Simulation summary

crystal & space group & case & method & a [Å] & average of the 4 shortest interatomic distances from the doping site [Å] & relative change in volume per atom [%] \\
\hline
ordered HgTe$_{0.75}$S$_{0.25}$ & P$\bar{4}$3m & phosphorus substitutional on tellurium (P$_{Te}$), 1/12 substitution & DFT-PBEsol & 6.311 & 2.469 & -2.433 \\